1. Mn3Cr2Te8 [P-3m1]: r2SCAN+rVV10 resistivity times mean free path along worst axis 52.4 ×10⁻¹⁶ Ω m², spin polarisation of current 74 %